Within r2SCAN with spin–orbit coupling, holes in TaCuF6 (R-3, rhombohedral) (remark: The undoped crystal's own electrons and holes change the coefficient by 10 μV/K or more up to 10¹⁹ per cm³ at 900 K, and the second set's often at heavier doping and lower temperature too. Those values hang on the gap, and on giving electrons and holes the same relaxation time. r2SCAN usually makes a gap too narrow. HSE06 gives these bands a gap of 2.69 eV; The holes are so heavy that they may hop rather than move in bands, which the calculation assumes) is found to have a Seebeck coefficient (1e+18 cm⁻³ doping, 600 K) of 890 uV/K, a Seebeck coefficient (1e+19 cm⁻³ doping, 600 K) of 694 uV/K, a Seebeck coefficient (1e+20 cm⁻³ doping, 600 K) of 496 uV/K and a Seebeck coefficient (1e+21 cm⁻³ doping, 600 K) of 296 uV/K.
Electrons as charge carriers in Na2Cd3P4O14 (P-1, triclinic) was studied in r2SCAN with spin–orbit coupling, where its Seebeck coefficient (1e+18 cm⁻³ doping, 600 K) equals -487 uV/K, its Seebeck coefficient (1e+19 cm⁻³ doping, 600 K) equals -291 uV/K and its Seebeck coefficient (1e+20 cm⁻³ doping, 600 K) equals -119 uV/K.